At the PBE0-D3(BJ)//ωB97X-D3(BJ) level, an intermediate minimum on the potential energy surface for the gas-phase ligand exchange InCl3 + AlH(CH3)2 → InHCl2 + Al(CH3)2Cl (singlet, with both the old and the new bonds) (remark: not checked against measurements) shows a 298 K enthalpy referenced to the isolated reactants of -153.3 kJ mol⁻¹.
According to ωB97M-V//ωB97X-D3(BJ), the prereaction complex for the ligand exchange BCl3(g) + SiH3N(CH3)2(g) → BCl2N(CH3)2(g) + SiH3Cl(g) (singlet) (remark: not checked against measurements) has a 298 K enthalpy referenced to the isolated reactants of -106.3 kJ mol⁻¹.